1. Ru2AlGe (space group P4/mmm): LAK (remark: doubtful: the cell and its end members may not have kept one structure) RuAl–RuGe mixing energy (Pm-3m endmembers as reference) -55.06 meV per atom
2. AlGe3Ru4 (space group Im-3m): WC (remark: doubtful: it includes the strain energy of another functional's geometry) RuAl–RuGe mixing energy (Pm-3m endmembers as reference) -23.16 meV per atom